First-principles data

B2GP-PLYP-D3(BJ)//ωB97X-D3(BJ) gives the gas-phase dissociative ionization e⁻ + WO2(NMe2) → WO(NMe2) + O⁺ + 2 e⁻ (remark: not checked against measurements) a thermochemical threshold energy at 0 K of 21.38 eV.
transition-state theory on RPBE with PBEsol's prefactor gives a single Au adatom on Pd(111) (remark: the same calculation in r2SCAN+rVV10 missed its lab check on barriers; the slab's magnetism may be an artefact; only a scale, as the barrier is under 3 kT) a rate per path of hopping in the easiest direction (250 °C) of 1.1e+11 s⁻¹ and a rate per path of hopping in the easiest direction (400 °C) of 2e+11 s⁻¹.
HSE06 gives Hf0.5Zr0.5O2:Cd (Pca2₁, 6.25% cation-site substitution, 3.12% of O sites vacant for charge balance) (stress-free, one quasi-random Hf15Zr15Cd2O62 cell) (remark: not checked against measurements) a theoretical band gap (counting any defect levels) of 4.74 eV.
transition-state theory with Eckart tunneling on CCSD(T)//ωB97X-D3(BJ) predicts that H + BBr3 → HBr + BBr2 (abstraction, gas phase) (remark: this method's rates of abstraction were about tenfold off measurements; its basis overbinds saddles with such heavy atoms, so the barrier is probably too low) has a log10 of the rate constant in cm³ molecule⁻¹ s⁻¹ (100 °C, high-pressure limit) of -20.8, a log10 of the rate constant in cm³ molecule⁻¹ s⁻¹ (200 °C, high-pressure limit) of -18.6, a log10 of the rate constant in cm³ molecule⁻¹ s⁻¹ (300 °C, high-pressure limit) of -17.1 and a log10 of the rate constant in cm³ molecule⁻¹ s⁻¹ (400 °C, high-pressure limit) of -16.0.
HSE06-D3(BJ)//r²SCAN+rVV10 with a CCSD(T) cluster correction gives the etch step (*O)3Si(SH) + HF(g) + H2O(g) → (*O)3SiF + H2O(g) + H2S(g) (HF replacing SH, with H2O as the proton's relay) on α-cristobalite SiO2(101) slab terminated by 4.9 single Si–OH groups per nm² of surface (1.63 nm² cell) (remark: r2SCAN+rVV10 missed its lab check on barriers) an activation barrier (from the adsorbed state) of 1.44 eV, a transition-state energy (relative to the separated reactants) of 0.31 eV and a reverse barrier (from the adsorbed products) of 1.99 eV.
LAK on r²SCAN geometries predicts that an O atom (bonded to 3 In and 1 Zn at 2.07 to 2.45 Å) in amorphous oxide with a metal composition of In:Ga:Zn = 4:2:3 (defect-free, quenched sample 3) (remark: such values missed their lab check; a learned potential made the glass) has a quadrupole coupling C_Q of ¹⁷O of 4.06 MHz.
r²SCAN+rVV10 gives initially bare AlN(10-10) with 6.5 N per nm² removed and 3 F put in place of each (0.93 nm² cell) (remark: a rebuilt layer, which a real surface needn't reach) a highest occupied level of the slab's upper half (relative to vacuum) of -7.00 eV and a lowest unoccupied level of the slab's upper half (relative to vacuum) of -2.94 eV.
r²SCAN + Boltzmann transport with a constant relaxation time predicts that tetragonal Hf2Pt3 intermetallic in I4/mmm, No. 139 (r2SCAN structure) (remark: this method missed its lab check on Hall coefficients for a constant mean free path; the lattice has imaginary phonons at 295 K in one or more functionals; a component's sign depends on the scattering that is assumed) has an ordinary weak-field Hall coefficient at 295 K (negative if electron-like) (field along a) of 0.606 ×10⁻¹⁰ m³/C, an ordinary weak-field Hall coefficient at 295 K (negative if electron-like) (field along c) of 0.094 ×10⁻¹⁰ m³/C and an ordinary weak-field Hall coefficient at 295 K (negative if electron-like) (averaged over directions) of 0.436 ×10⁻¹⁰ m³/C.
r²SCAN-D4//ωB97X-D3(BJ) gives the gas-phase dissociative electron attachment e⁻ + TeCl(NCO) → Te(NCO)⁻ + Cl (remark: not checked against measurements) a thermochemical threshold energy at 0 K of 0.23 eV.
HSE06 predicts that wz-GaN:Ca,Sn with 16.7% Ca and 16.7% Sn as percentages of all cation sites (stress-free, one quasi-random Ga32Ca8Sn8N48 cell) (remark: the same calculation in r2SCAN+rVV10 missed its lab check) has an optical permittivity perpendicular to c of 5.47 and an optical permittivity along c of 5.57.
LC-ωPBE-D3(BJ)/SMD//B3LYP-D4 gives the aqueous cleavage of the Si-Ge bond of SiH(OH)2-GeH3 (a cluster model of SiGe) by OH⁻ (3 further explicit waters, etchant at 1 mol/L, associative path) (remark: this method missed its lab check; ωB97M-V's barriers for Ge and SiGe are far above those from measured etch rates) a Gibbs energy barrier at 25 °C (largest rise from the reactants or any minimum reached first) of 46.4 kJ/mol and a log10 of the Eyring rate per bond in s⁻¹ (25 °C, 1 mol/L of etchant) of 4.7.
a collision-limit estimate on PBE0-D3(BJ) with Lindemann falloff gives the gas-phase reaction CH3C(CH3)NCCH → CH3CNCCH + CH3 (remark: not checked against measurements) a log10 of an upper bound on the rate constant in s⁻¹ (300 °C, in 100 Pa of N2) of -16.0.
HSE06 ΔSCF on r²SCAN geometries predicts that an In atom (with a share of the trapped electrons; neighbours O at 2.12, 2.19, 2.39 and 2.42 Å; nearest metal In at 3.10 Å; 1.85 Å from the defect) at an O vacancy (charge 0; the missing O was bonded to 3 In; nearest metals In at 1.8 Å, In at 1.9 Å, In at 2.5 Å, In at 3.2 Å and Zn at 3.5 Å) in amorphous oxide with a metal composition of In:Ga:Zn = 2:1:2 (remark: not checked against measurements; a learned potential made the glass) has a core-level In 3d binding-energy shift (relative to its element's mean in the defect-free film) of -0.55 eV.
RPBE//rev-vdW-DF2 gives CH3C(CH3)N* → CH3C(CH2)N* + H* on Ni(111) an activation barrier from the adsorbed reactant of 1.07 eV.
r2SCAN gives an H atom (neighbours In at 1.76 Å (which has 4 O), Zn at 1.91 Å (4 O); nearest O at 2.34 and 2.77 Å) at an O vacancy holding one H (charge 0; as H on metal; the missing O was bonded to 1 In and 2 Zn; nearest metals Zn at 1.8 Å, In at 2.2 Å, Zn at 2.5 Å, Zn at 2.8 Å and Zn at 3.0 Å) in amorphous In-Ga-Zn oxide (In:Ga:Zn = 1:3:6) (remark: not checked against measurements; a learned potential made the glass; it may ionize in a larger cell; this form is never the stable one in HSE06) an isotropic ¹H hyperfine coupling of 10.1 MHz, a principal ¹H hyperfine value (smallest in size) of 8.6 MHz, a principal ¹H hyperfine value (middle in size) of 9.2 MHz and a principal ¹H hyperfine value (largest in size) of 12.5 MHz.
PBEsol + Landauer transport predicts that the asymmetric 33.6° grain boundary (-2 -13 5)/(-3 -3 2) (Σ33) in bcc W (remark: the same calculation in r2SCAN missed its lab check) has a specific resistance of 1.25 fΩ m², a mean electron reflection probability (incident from the (-2 -13 5) grain) of 54.6 %, a mean electron reflection probability (incident from the (-3 -3 2) grain) of 53.3 % and a Landauer conductance per area of 0.4308 ×10¹⁵ S/m².
RPBE on r²SCAN geometries predicts that an aluminum atom occupying a tantalum lattice site in hexagonal tantalum nitride TaN in P-6m2, No. 187 (remark: not checked against measurements) has a solution energy (against bulk Al and bulk Ta) of 2.33 eV.
B2GP-PLYP-D3(BJ)//ωB97X-D3(BJ) predicts that the gas-phase dissociative ionization e⁻ + AlF3(SMe2) → AlF2(SMe2)⁺ + F + 2 e⁻ (remark: not checked against measurements) has a thermochemical threshold energy at 0 K of 13.07 eV.
rev-vdW-DF2//r²SCAN+rVV10 gives ClF3 adsorbate on monoclinic HfO2(001) bearing 7.6 bridging F per nm² from fluorination (coverage 0.95 per nm², intact) (remark: not checked against measurements; one of several forms of this termination; the surface is metastable, as it has a lower form; at best metastable, as a reacted form is lower in r2SCAN+rVV10) an adsorption energy (negative if bound) of -0.66 eV.
r²SCAN+rVV10 gives the reaction Mo(cht)(CO)3 → C10H7MoO3* + H* (by C-H scission; Mo(cht)(CO)3 = tricarbonyl(cycloheptatriene)molybdenum) on clean Cu(111) surface (0.88 nm² cell) (remark: not checked against measurements) a reaction energy (from the separated reactants to the adsorbed products) of -1.43 eV.
r2SCAN predicts that a Zn atom (bonded to 4 O; 3.24 Å from the defect) at interstitial H (charge +1; as a hydroxyl; nearest metals In at 2.4 Å, In at 2.6 Å, Ga at 2.9 Å, Ga at 3.0 Å and Zn at 3.2 Å) in InGaZnO4 in a low-density amorphous state at 5.24 g/cm³ (remark: such values missed their lab check; a learned potential made the glass) has a quadrupole coupling C_Q of ⁶⁷Zn of 22.7 MHz and a field-gradient asymmetry η of 0.33.
r²SCAN+rVV10 predicts that a 5-layer stack of WS2 in AbA CaC AbA CaC AcA stacking (sites lettered from the bottom, anions in capitals) (remark: not checked against measurements) has a valence band maximum relative to the vacuum above (at Γ) of -5.295 eV, a share of the valence band maximum on layer 1 from the bottom of 6 %, a share of the valence band maximum on layer 2 from the bottom of 27 %, a share of the valence band maximum on layer 3 from the bottom of 41 %, a share of the valence band maximum on layer 4 from the bottom of 22 % and a share of the valence band maximum on layer 5 from the bottom of 4 %.
rev-vdW-DF2 predicts that the reaction NH* + O* → OH* + N* on Si-terminated Mo5Si3(110) (remark: this method missed its lab check) has an activation barrier from the separately adsorbed reactants of 1.95 eV.
PBEsol ΔSCF on HSE06 geometries predicts that an O atom (bonded to 2 Al at 1.73 to 2.11 Å and 1 Hf at 2.00 Å; 3.4 Å from the defect's centre; 0.5 Å into the amorphous Al2O3 from the interface) at interstitial H (charge +1; 1.9 Å into the amorphous Al2O3 from the interface) in a stack of a-HfO2-coated a-Al2O3 (remark: atoms' shifts narrowly missed their lab check; one small model of the interface) has a core-level O 1s binding-energy shift (relative to the same atom without the defect) of 0.16 eV, an initial-state part of the O 1s shift (relative to the same atom without the defect) of 0.17 eV and a final-state (screening) part of the O 1s shift (relative to the same atom without the defect) of -0.01 eV.
RPBE ΔSCF on r²SCAN+rVV10 geometries gives an N atom (bonded to N, and to Ru of the surface) of intact adsorbed N2 on bare RuAl(110) (coverage 1.00 per nm²) (remark: its lab check passed, but had no case like this) a core-level N 1s binding energy (from the Fermi level, calibrated to one measured line) of 400.11 eV.
ωB97M-V//ωB97X-D3(BJ) gives the ZrO + O⁻ channel of DEA to gaseous ZrO2 (remark: not checked against measurements; a ground state's spin is unsure; spin-contaminated) a thermochemical threshold energy at 0 K of 4.92 eV.
r2SCAN gives an O atom (bonded to 1 In, 1 Ga and 2 Zn; 3.10 Å from the defect) at interstitial H (charge -1; as H on metal; nearest metals Zn at 1.6 Å, Zn at 1.9 Å, Zn at 2.1 Å, Zn at 2.3 Å and Zn at 3.0 Å) in amorphous oxide with a metal composition of In:Ga:Zn = 2:1:3 (remark: such values missed their lab check; a learned potential made the glass; usually not the lowest form at this charge) a quadrupole coupling C_Q of ¹⁷O of -1.21 MHz and a field-gradient asymmetry η of 0.56.
transition-state theory on PBE0-D3(BJ) predicts that the gas-phase reaction In(OEt)3 → InH(OEt)2 + MeCHO (remark: not checked against measurements) has a log10 of the high-pressure rate constant in s⁻¹ (200 °C) of -0.5, a log10 of the high-pressure rate constant in s⁻¹ (300 °C) of 2.0 and a log10 of the high-pressure rate constant in s⁻¹ (400 °C) of 3.7.
r²SCAN+rVV10 predicts that the etch step (*Si)3SiCl + HF(g) → (*Si)2SiClF + *SiH (HF breaking the Si-Si back bond) on Si(111), with one Cl on each top Si atom (1.15 nm² cell) (remark: other bonds change too) has a length of the new Si-F bond in the product of 1.61 Å and a length of the new Si-H bond in the product of 1.51 Å.
detailed balance with unit sticking on r²SCAN+rVV10//rev-vdW-DF2 predicts that NH3 on Co/Si-terminated CoSi2(110) (remark: the same calculation in rev-vdW-DF2 missed its lab check on binding energies) has a log10 of the desorption rate constant in s⁻¹ (200 °C) of 4.4, a log10 of the desorption rate constant in s⁻¹ (300 °C) of 6.2 and a log10 of the desorption rate constant in s⁻¹ (400 °C) of 7.5.
rev-vdW-DF2 predicts that the surface reaction CHNH2(a) → NH2(a) + CH(a) on Si-terminated MnP-structured RhSi(011) (axes b < a < c) (remark: this method missed its lab check) has an activation barrier from the adsorbed reactant of 0.90 eV.
r²SCAN+rVV10 gives HBr-covered InP(110) (4.1 HBr/nm², initially bare) (1.47 nm² cell) (remark: from a provisional projection) a mean ICOHP of the intact back bonds to P before the modification (surface In bonded to 1 Br of the added atoms) of -4.89 eV and a mean ICOHP of the intact back bonds to P after the modification (surface In bonded to 1 Br of the added atoms) of -4.40 eV.